First-principles data

At the rev-vdW-DF2 level, Sn₃TiS₄Se₄ in P3̄m1 (remark: doubtful: the gap is so narrow that the bands may be inverted) shows a mh* (harmonic average over directions) of 0.546 m0.

According to r2SCAN+D3(BJ), Ga₄Te₂SeS in P3m1 has a mh* (harmonic average over directions) of 0.209 m0.

According to DFT-LDA, the indium gallium telluride InGa₃Te₄ in P3m1 (remark: doubtful: the gap is so narrow that the bands may be inverted) has a mh* (harmonic average over directions) of 0.095 m0.

At the DFT-LDA level, the scandium indium nitride ScInN₂ in Pm shows a mh* (harmonic average over directions) of 0.569 m0.

According to DFT-LDA, CuGaCl₂Br₂ in Cm (remark: doubtful) has a mh* (harmonic average over directions) of 1.920 m0.

At the GGA-PBE level, Al₄SbAs₃ in P4̄3m shows a mh* (harmonic average over directions) of 0.192 m0, a Hill-averaged shear modulus GH of 36.37 GPa, a polycrystalline Young's modulus (Hill) of 91.25 GPa, an elastic stiffness c11 of 95.77 GPa and an elastic stiffness c12 of 45.02 GPa.

According to GFN1-xTB (tight binding), SnSi4C5 in R3m (+0.75% shear strain between [1-100] and [0001]) has a mh* (harmonic average over directions) of 1.160 m0, a strain energy of 0.190 meV/atom and a shear stress τ of 0.696 GPa.

According to WC, the lead zirconium titanium oxide Pb₂ZrTiO₆ in I4mm has a mh* (harmonic average over directions) of 0.502 m0.

At the GGA-PBE level, GeZr2O6 in C2 (+1.5% uniaxial strain along [001], other dimensions held) (remark: doubtful) shows a mh* (harmonic average over directions) of 3.927 m0.

At the GGA-PBE level, SrZnOTe in Cmcm shows a mh* (harmonic average over directions) of 0.246 m0.

According to LDA+U, SrPbTi2O6 in Imm2 (+3% uniaxial strain along [001]) has a mh* (harmonic average over directions) of 1.130 m0.

According to r2SCAN meta-GGA, InAlO3 in P63/mmc has a mh* (harmonic average over directions) of 1.485 m0.

At the GGA-PBEsol level, Ba₂Bi₂O₂Se₃ in C2/m (+1.5% uniaxial strain along [010], other dimensions held) shows a mh* (harmonic average over directions) of 0.451 m0, a strain energy of 1.473 meV/atom and a uniaxial stress (tension positive) of 1.301 GPa.

At the GFN1-xTB (tight binding) level, Ti3SiO8 in P2/m (-3.6% biaxial strain in the (001) plane, other dimensions held) shows a mh* (harmonic average over directions) of 0.962 m0, a strain energy of 32.62 meV/atom and an avg. in-plane stress (+ = tension) of -17.04 GPa.

According to GGA-PBEsol, BaPbZr2O6 in Pmm2 (+1% uniaxial strain along [001]) has a mh* (harmonic average over directions) of 0.714 m0, a strain energy of 0.786 meV/atom and a uniaxial stress (tension positive) of 1.854 GPa.

At the GGA-PBE level, ScYAl2O6 in P-3m1 shows a mh* (harmonic average over directions) of 1.198 m0.